First-principles data

formula & symmetry & theory & remark & formation energy from the elements [eV atom⁻¹] & experimental value \\
\hline
CuSbSe & Pnma & r²SCAN+D3(BJ) & - & -0.13 & - \\
ordered Ta$_{2.5}$Nb$_{0.5}$In & I4/mmm, No. 139 & HSE06 hybrid DFT & - & -0.04 & - \\
GaScInN$_{3}$ & Cc, No. 9 & vdW-DF-cx & doubtful: it includes the strain energy of another functional's geometry & -0.92 & - \\
Ta$_{3}$V$_{2}$Re$_{6}$Si & Cmmm, No. 65 & PET-MAD-S 1.6 (machine-learned potential) & - & -0.37 & - \\
Ag$_{2}$BiF$_{8}$ & C2/m, No. 12 & rev-vdW-DF2 & - & -1.59 & - \\
WTi3Mo2C6 & C2/m & PET-OMat-S (machine-learned potential) & - & -0.48 & - \\
LaYSi$_{2}$ & Amm2, No. 38 & HSE06 hybrid DFT & - & -0.84 & - \\
Sr$_{2}$PtAuAl$_{12}$ & I4/mmm, No. 139 & DFT-LDA & - & -0.46 & - \\
NaAgZnSnS$_{4}$ & I-4, No. 82 & MACE-MPA-0+D3(BJ) (machine-learned potential) & - & -0.65 & - \\
Ni3Sn2 & R-3m & SevenNet-l3i5 (machine-learned potential) & - & -0.26 & Ni3Sn2 (NiAs type, P63/mmc): formation enthalpy -157 kJ/mol (298 K) \\
Co$_{2}$NiAl$_{5}$ & I4mm, No. 107 & GGA-PBEsol & - & -0.41 & - \\
Zr2Ti2SiGe3Te4 & Fmm2 & GGA-PBEsol & - & -0.75 & - \\
Sc$_{3}$AsTe & P2$_{1}$/m, No. 11 & GGA-PBEsol & - & -1.08 & - \\
In$_{3}$Ga$_{5}$N$_{4}$As$_{4}$ & P3m1, No. 156 & GGA-PBEsol & - & 0.03 & - \\
Pd$_{6}$Cu$_{2}$Ge & P-62m, No. 189 & WC & doubtful: it includes the strain energy of another functional's geometry & -0.19 & - \\
CdZn2STeSe & Cm & vdW-DF-C09 & - & -0.54 & - \\